First-principles data

With PET-MAD-S 1.6 (machine-learned potential), we obtain for CdHgZr2S6 (R32) (remark: doubtful: the cell and its end members may not have kept one structure) a mixing energy relative to HgZrS3 and CdZrS3 in the R-3c structure of 0.930 meV per atom.